DFT results

[r2SCAN+rVV10] VSeS in R-3m: heat of formation = -0.94 eV/atom
[r2SCAN] Sn4Cu8Eu3 in P63mc: heat of formation = -0.33 eV/atom
[r2SCAN] Ba3Au2In3 in Cmcm: heat of formation = -0.65 eV/atom
[r2SCAN] HoAu2In in Fm-3m: heat of formation = -0.79 eV/atom
[r2SCAN+U+rVV10] Cs8Ni3O8 in C2/m: heat of formation = -1.26 eV/atom
[r2SCAN] AuIrBa3 in P21/m: heat of formation = -0.43 eV/atom
[r2SCAN] Al6Ga5Y3 in Pmmn: heat of formation = -0.46 eV/atom
[r2SCAN+rVV10] C17H12ClNO in P-1: heat of formation = -0.08 eV/atom
[r2SCAN] SrPd2Si2 in I4/mmm: heat of formation = -0.76 eV/atom
[r2SCAN+U+rVV10] Cr2Tl3RbCl9 in P-3m1: heat of formation = -1.38 eV/atom
[r2SCAN+rVV10] FrAuS in Cmcm: heat of formation = -0.84 eV/atom
[r2SCAN+rVV10] TcVSe4 in Cm: heat of formation = -0.67 eV/atom
[r2SCAN] Ba3Ga2 in P63/m: heat of formation = -0.34 eV/atom
[r2SCAN+rVV10] OsAg2BaBr8 in P-1: heat of formation = -0.82 eV/atom
[r2SCAN] Au5Sr7 in C2/m: heat of formation = -0.68 eV/atom
[r2SCAN] CoSrGe3 in I4mm: heat of formation = -0.35 eV/atom
[r2SCAN] SrCo3As2 in P-1: heat of formation = -0.41 eV/atom
[r2SCAN+rVV10] ScRbTe2 in P63/mmc: heat of formation = -1.47 eV/atom
[r2SCAN] ScZrRu2 in Fm-3m: heat of formation = -0.71 eV/atom
[r2SCAN+rVV10] Np2NaBr8 in P-1: heat of formation = -1.73 eV/atom
[r2SCAN] ScZr2Zn2 in Cmcm: heat of formation = -0.26 eV/atom
[r2SCAN] MnPt9Sn2 in P4/mmm: heat of formation = -0.42 eV/atom
[r2SCAN] GaIr3La4 in Pmm2: heat of formation = -0.75 eV/atom
[r2SCAN] Ba4ZrOs3O12 in R-3m: heat of formation = -2.37 eV/atom
[r2SCAN+rVV10] Ba5AsI5 in C2/m: heat of formation = -1.76 eV/atom
[r2SCAN] Mo2PbCaO8 in P-3m1: heat of formation = -2.28 eV/atom
[r2SCAN+rVV10] MgAg3Rb3Cl8 in R-3m: heat of formation = -1.58 eV/atom
[r2SCAN] Mg4IrPtSi2 in P-6m2: heat of formation = -0.67 eV/atom
[r2SCAN+U] Mo2O5 in I-4: heat of formation = -1.91 eV/atom
[r2SCAN] PtMoHf6 in I4/mmm: heat of formation = -0.27 eV/atom
[r2SCAN+rVV10] LiRbSbCl6 in P312: heat of formation = -1.51 eV/atom
[r2SCAN] Na4Sc3AsS8 in R-3m: heat of formation = -1.66 eV/atom